intermetallic Y6RuIn2 (space group P31m), Cd substituting for In (Cd(In)), 1 in 6
functional: r2SCAN
density of states within about 0.4 eV of the Fermi level: 1.131 states/eV per atom